First-principles data

crystal & space group & case & experimental value & theory & result \\
\hline
Ge1 O8 Si2 Sn1 & Pm & under biaxial strain of +1% in the (010) plane & - & DFT-LDA & atomic volume 9 Å³ per atom \\
Al5 As2 P3 & I$\bar{4}$m2 & -2.25% biaxial strain parallel to (110), zero out-of-plane strain & - & r²SCAN & ε$_{s}$ 10 \\
B2 Co1 Ni1 & P2$_{1}$/m & - & - & MACE-MPA-0 (machine-learned potential) & arithmetic mean of the Voigt and Reuss shear moduli 116.2 GPa; Hill-averaged Young's modulus 302.6 GPa; ν$_{VRH}$ 0.301; isotropic aggregate V$_{P}$ 7.478 km/s; isotropic aggregate V$_{S}$ 3.986 km/s; Debye temperature derived from elastic moduli 665.6 K \\
Ag1 Cu2 F7 Mn1 & C2/m & - & - & PBE+U & magnetic moment per atom 0.6 Bohr magnetons per atom \\
S6 Sn2 V1 & - & sheet & - & r²SCAN & magnetic moment per atom 0.1 Bohr magnetons per atom \\
manganese(II) oxide & I$\bar{4}$m2 & +1.5% biaxial strain parallel to (001), zero out-of-plane strain & unstrained MnO (Fm-3m): band gap 3.7 eV & DFT-LDA & computed energy gap 0.0 eV \\
PZT 60/40 & Cm & - & - & GGA-PBEsol & shortest Pb–X distance (X in the first shell) 2.385 Å; maximum first-shell bond length around lead 2.929 Å \\
Al1 Ga2 In3 P6 & P31m & under biaxial strain of +1% in the (0001) plane & - & GFN1-xTB (tight binding) & elastic strain energy 2.038 meV atom⁻¹; average in-plane stress (tensile positive) 1.353 GPa \\